Calculated properties

formula	symmetry	system	method	energy of substitution [eV]
tetragonal Ga$_{2}$Te$_{5}$ (digallium pentatelluride)	I4/m	$\mathrm{Mn_{Te}}$ center (4-fold site), substitution level 1/20	MACE-MPA-0 (machine-learned potential)	0.05